Computed values

FePtPdCu [F222]
functional: r²SCAN+rVV10
density of states within about 0.4 eV of the Fermi level: 0.395 states/eV per atom
spin polarisation near the Fermi level: -39.29 %
largest spin moment on one atom: 3.457 μB

Sc2SbTe [R3m]
functional: mBEEF
density of states within about 0.2 eV of the Fermi level: 0.666 states/eV per atom
mean Fermi velocity: 2.970 10⁵ m/s

Pd2PtAu [P4/mmm], on the lattice of Pd2CoAu
functional: PBEsol+SOC
density of states within about 0.2 eV of the Fermi level: 1.248 states/eV per atom

Ge7C [Pmm2]
functional: SevenNet-0 (machine-learned potential)
remark: doubtful: it relaxed to a cell whose proportions differ from the given one's by over 8%
bulk modulus: 57 GPa

Li2CaI4 [Cmmm]
functional: DFT-PBEsol
formation energy: -1.57 eV per atom

Rb2MgCl4 [I4/mmm]
functional: vdW-DF-cx
formation energy: -2.39 eV per atom

BaMg2SeS2 [Immm], under uniaxial strain of +1.5% in the [001] direction
functional: DFT-r2SCAN
volume: 24.4 Å³ per atom

Sr2CuAuO4 [P4/mmm]
functional: DFT-r2SCAN
net magnetic moment: 0.03 μB per atom